First-principles data

atomic H adsorbed on Ru(0001), with a full layer of H in fcc hollows, coverage 0.99 per nm² by vdW-DF2 → shortest bond from adsorbate H to surface Ru 1.62 Å
H2/RuAl(110) adsorption system with a bare substrate, non-dissociative adsorption, θ = 1.00 nm⁻² by r2SCAN+rVV10 (remark: partly dissociated, with a bond stretched by over 18%) → shortest bond from adsorbate H to surface Ru 1.69 Å, largest change in H-H bond length on adsorption 0.226 Å